Simulation summary

With ωB97M-V//r²SCAN+rVV10, we obtain for CoCp2 adsorbed on bare β-Ga2O3(010) (coverage 0.73 per nm², reacted: split into CoC5H5 (on O) and C5H5 (on Ga), 5 Co-C bonds opened) (remark: not checked against measurements; the surface is metastable, as it has a lower form; other products may be lower) a reactive adsorption energy relative to the gas-phase molecule (negative = exothermic) of -2.44 eV. Calculations on gaseous MnCp(CO)(NH3)⁻ (quartet, in loosely held pieces, anion of: ammine(carbonyl)(cyclopentadienyl)manganese) with ωB97X-D3(BJ) yield a Hirshfeld charge on Mn of 0.04 e and a Mn Hirshfeld spin population of 3.50. With ωB97X-D3(BJ), we obtain for gaseous MoO(SiHCl2)Cl2 a μ of 1.04 D. With r2SCAN, we obtain for a N dopant on an O site (N(O)) in rhombohedral perovskite lanthanum aluminate (spin magnetic moments of 0 and 1 μB in charge states +3 and +2, respectively, metastable in charge state +3) (remark: one charge is never the lowest (negative U); one charge would lose its carrier to a band) a mass-weighted structural difference ΔQ = (Σ mi ΔR_i²)^½ between charge states +3 and +2 of 7.21 amu^½ Å and a max. atomic displacement, +3/+2 of 1.13 Å. With PBEsol on HSE06 geometries, we obtain for the Al-Ta pair (Al(Zr)–Ta(Zr)) in monoclinic zirconia in P21/c (charge +1, spin 1/2, about C1 symmetry, nucleus: Al with 6 O at 1.85 to 2.07 Å, part of the defect, 2.07 Å from the atom with the most spin) (remark: a lower, rearranged state exists) a local spin population from Voronoi analysis of -0.007 electrons. Calculations on a Rh dopant on a Ti site (Rh(Ti)) in antiferrodistortive strontium titanate (charge -1, atom: O with 1 Ti at 1.88 Å, 1 Rh at 2.00 Å and 4 Sr at 2.68 to 2.84 Å, 2.0 Å from the defect) with r2SCAN yield a ground-state q_Bader(O) of -1.21 e and a Bader charge difference Δq of O (defective minus pristine crystal) of 0.10 e. With r²SCAN+rVV10, we obtain for the band of the rock of CH3 bonded to Si (the highest in wavenumber of 3 such; 3 modes per cell) at the reacting site before the step O-SiMe3* + GaMe3 → O-GaMe2* + SiMe4 (earlier: SiMe3(NMe2) binds at O-H and loses NMe2 as HNMe2) on α-cristobalite SiO2(101) with 4.9 single silanols per nm² (1.6 nm² cell) a band composition (share of the assigned motion) of 69 %. Calculations on the band of the C-H stretch of CH3 bonded to Si (one mode per cell) at the reacting site after the step SiMe3Cl → SiMe3* + Cl* on bare m-HfO2(-111) (cell area 1.3 nm²) with PBEsol (remark: not checked against measurements; the product may have lower forms) yield an IR intensity per cell from the dynamic dipole normal to the surface of 3.4 km/mol. With BEEF-vdW on rescaled rev-vdW-DF2 geometries, we obtain for O in-diffusion at Sc-terminated ScSi(010) (axes c < a < b, 1.7 O atoms/nm², from its most stable site up to 2.15 Å deep to that 2.15 to 4.3 Å deep) (remark: not checked against measurements; run without spin, though it may be magnetic) an overall barrier height excluding zero-point energy of 0.33 eV. With PBEsol, we obtain for the band of the twist of CH2 bonded to two C (the lower in wavenumber of 2 such; one mode per cell) at the reacting site after the step Ru(chd)(CO)3 → Ru(chd)(CO)2* + CO (chd = 1,3-cyclohexadiene) on hydroxylated α-Al2O3(0001), with 15.3 bridging OH per nm² (1.4 nm² cell) (remark: not checked against measurements; the product may have lower forms) an IR intensity per cell from the dynamic dipole normal to the surface of 2.8 km/mol. Calculations on an O vacancy with added N (charge 0; spin moment 1 μB; 5.2 Å into the amorphous Al2O3 from the interface; nearest its centre are N at 0.0 Å, Al at 1.8 Å and Al at 1.9 Å) in a stack of a-Al2O3/a-InGa3Zn2O8 stack with PBEsol on HSE06 geometries (remark: atoms' shifts narrowly missed their lab check; one small model of the interface; includes a wider rearrangement of the stack) yield a defect-induced initial-state O 1s binding-energy shift for one atom 2.7 Å from the defect center (higher-valued of 2 site types at that distance) of 0.28 eV, a defect-induced O 1s core-level binding energy shift (initial-state approximation, single atom at 2.8 Å from the defect centre, lower-valued of 2 groups there) of -0.29 eV, a defect-induced initial-state O 1s binding-energy shift for one atom 2.8 Å from the defect center (higher-valued of 2 site types at that distance) of -0.03 eV, a defect-induced O 1s core-level binding energy shift (initial-state approximation, single atom at 2.9 Å from the defect centre, lower-valued of 2 groups there) of -0.79 eV, a defect-induced initial-state O 1s binding-energy shift for one atom 2.9 Å from the defect center (higher-valued of 2 site types at that distance) of 0.04 eV and an initial-state Al 2p binding energy shift due to the defect, for a single atom 2.9 Å from the defect centre of -0.10 eV. With r2SCAN, we obtain for an O atom (bonded to 2 Ga and 1 Zn; 3.56 Å from the defect) at an O vacancy holding two H (charge 0; as two H on metals; the missing O was bonded to 2 Ga and 2 Zn; nearest metals Zn at 1.7 Å, Ga at 2.0 Å, Ga at 2.2 Å, Zn at 2.4 Å and Zn at 3.5 Å) in amorphous Ga-Zn oxide (Ga:Zn = 2:1) (remark: such values missed their lab check; a learned potential made the glass) an oxygen-17 quadrupolar coupling C_Q of 5.60 MHz and a η (EFG) of 0.59. With r²SCAN with semicore states, we obtain for a Zn atom (bonded to 5 O at 2.03 to 2.08 Å) (the higher in coupling of 2 such) in a-InGaZnO (In:Ga:Zn = 5:1:6) (pristine, quenched model 5) (remark: such values missed their lab check; a learned potential made the glass) a ⁶⁷Zn NMR quadrupolar coupling parameter C_Q of 24.6 MHz. With r²SCAN with semicore states, we obtain for an O atom (bonded to 1 In and 2 Ga at 1.81 to 2.33 Å) in a-InGaZnO (In:Ga:Zn = 2:1:2) (pristine, quenched model 5) (remark: such values missed their lab check; a learned potential made the glass) an oxygen-17 quadrupolar coupling C_Q of 5.33 MHz. With PBE0-D3(BJ)//ωB97X-D3(BJ), we obtain for the reactant complex of the gas-phase abstraction Ni(EtCp)2 + CH3 → Ni(cyclo[C(CH2CH2)CHCHCHCH])(EtCp) + CH4 (S = 1/2) (remark: not checked against measurements) an enthalpy minus the summed enthalpies of the isolated reactants, all at 298 K of -37.6 kJ mol⁻¹. With r²SCAN+rVV10, we obtain for the ligand transfer F* + CCl4 → Cl* + CFCl3, which hands Cl to a top Al atom (originally bonded to 5 F) on five-coordinate site of α-AlF3(01-12) (1.92 nm² surface cell) (remark: this method missed its lab check on barriers; the ligand ends on another atom; the saddle may be that of another motion) an overall energy barrier, desorption included (largest energy rise from any state to any later state) of 0.78 eV.